DFT results

Q: What does r2SCAN give for Si segregated to the coincidence interface between Rh(111) and TiN(001) (one solute atom per 1.00 nm², matched at 16:11 surface cells, rotated by 4.3°, TiN strained by 2.4% and -0.8%) (remark: not checked against measurements; an idealized interface, with no sites tried inside the TiN)?
A: The segregation energy from a substitutional site in bulk Rh (negative if bound) (most stable site) is -0.16 eV.

Q: What does PBEsol give for aluminum at the coherent interface between Rh(111) and Ru(0001) (one solute atom per 0.75 nm², matched at 1:1 surface cells, rotated by 0°, Ru strained by -0.6% and -0.6%) (remark: not checked against measurements; an idealized interface, with no sites tried inside the Ru)?
A: The segregation energy from a substitutional site in bulk Rh (negative if bound) (most stable site) is 0.02 eV.

Task: estimate the r2SCAN result for Zr at the coincidence interface of Rh(111) with Ta-terminated WC-type TaN(0001) (substituting for Rh 3.3 Å from the interface plane, one solute atom per 1.00 nm², matched at 16:13 surface cells, rotated by 13.9°, TaN strained by 1.5% and 1.5%) (remark: not checked against measurements; an idealized interface, with no sites tried inside the TaN).
Answer: segregation energy from a substitutional site in bulk Rh (negative if bound) 0.08 eV

Task: estimate the PBEsol result for Ag-doped Σ3 (111)[1-10] symmetric tilt grain boundary of fcc Rh (one solute atom per 0.75 nm²) (remark: the same calculation in r2SCAN missed its lab check).
Answer: segregation energy from a substitutional site in bulk Rh (negative if bound) (most stable site) -0.09 eV

Q: What does PBEsol give for Nb at the coincidence interface of Rh(111) with β-Si3N4(0001) (one solute atom per 1.56 nm², matched at 25:3 surface cells, rotated by 30°, Si3N4 strained by 2% and 2%) (remark: not checked against measurements; an idealized interface, with no sites tried inside the Si3N4)?
A: The segregation energy from a substitutional site in bulk Rh (negative if bound) (most stable site) is -0.52 eV.

Q: What does r2SCAN give for Ru at the Rh(111)/Ti(0001) coincidence interface (one solute atom per 1.00 nm², matched at 16:13 surface cells, rotated by 13.9°, Ti strained by 1.6% and 1.6%) (remark: not checked against measurements; an idealized interface, with no sites tried inside the Ti; a lower structure may exist)?
A: The segregation energy from a substitutional site in bulk Rh (negative if bound) (most stable site) is 0.12 eV.

Task: estimate the r2SCAN+rVV10 result for Al at the coincidence interface of Rh(111) with two sheets of graphene (substituting on the most compressed Rh site, one solute atom per 0.81 nm², matched at 13:16 surface cells, rotated by 13.9°, graphene strained by -1.6% and -1.6%) (remark: not checked against measurements; an idealized interface, with no sites tried inside the graphene).
Answer: segregation energy from a substitutional site in bulk Rh (negative if bound) -0.32 eV

Q: What does RPBE give for V at the Rh/α-Al2O3 coincidence phase boundary, (111) plane of Rh against the Al-terminated (0001) plane of α-Al2O3 (one solute atom per 0.75 nm², matched at 3:1 surface cells, rotated by 30°, Al2O3 strained by -2.2% and -2.2%) (remark: not checked against measurements; an idealized interface, with no sites tried inside the Al2O3; the cell's two interfaces act on each other across the thin layer)?
A: The segregation energy from a substitutional site in bulk Rh (negative if bound) (most stable site) is -0.36 eV.

Q: What does r2SCAN give for interfacial Mn in the Rh(111)/bcc-Ta(110) coincidence-lattice supercell (substituting on the most open Rh site, one solute atom per 0.75 nm², matched at 6:5 surface cells, rotated by 19.5°, Ta strained by -0.4% and -2.4%) (remark: not checked against measurements; an idealized interface, with no sites tried inside the Ta)?
A: The segregation energy from a substitutional site in bulk Rh (negative if bound) is 0.64 eV.